DFT results

[PBE0] SnSSe (P2/m, #10), freestanding sheet, 2 layers thick: calculated direct gap Eg,dir = 2.366 eV